Calculated properties

monoclinic Cd₂Hg₄SOTe₄ (C2, #5); r2SCAN; average first-shell bond length around the Hg site 2.732 Å